We ran HSE06 on LiRhS<sub>2</sub> in R-3m, no. 166 and found that its calculated band gap is 1.98 eV.